Simulation summary

## Li2TiWO6 [P4/m]
r2SCAN results
average volume per atom: 11 Å3/atom

## HfSn3O8 [Pmmm], at a pressure of 4.5 GPa
r2SCAN results
electron band mass: 0.23 m0

## ordered ZnS0.5Te0.5 [P3m1]
r2SCAN results
calculated bandgap energy: 0.8 eV
experimental value: ZnS0.5Te0.5 (alloy): band gap 2.36 eV

## HfZrTi2O8 [I-4m2]
PBEsol results
reciprocal of the direction-averaged inverse hole effective mass: 3.402 m0